{"formula": "rhombohedral Pt3AuSn8", "sg": "R-3, rhombohedral", "xc": "r²SCAN", "cell parameter a [Å]": 9.337, "c-axis length [Å]": 11.40, "crystallographic density Dx [g/cm3]": 10.02, "avg. NN distance rNN [Å]": 2.696, "minimum first-shell distance around Pt [Å]": 2.675, "longest Pt bond length in the first coordination shell [Å]": 2.727}
{"formula": "tetragonal Sr2RuS4", "sg": "I4/mmm, tetragonal", "case": "at 4 GPa", "xc": "r²SCAN", "cell parameter a [Å]": 4.480, "c-axis length [Å]": 15.14, "crystallographic density Dx [g/cm3]": 4.421, "avg. NN distance rNN [Å]": 2.492, "minimum first-shell distance around Ru [Å]": 2.240, "longest Ru bond length in the first coordination shell [Å]": 2.504}